DFT results

At the LDA level, the $\mathrm{V_{As}}^{×}$ defect (site 1 of 3) in Ga$_{3}$NAs$_{2}$ [Pmm2, no. 25] (24-atom supercell, elemental reference states) (remark: doubtful: it includes the strain energy of another functional's geometry) shows an E$_{form}$ of 2.41 eV.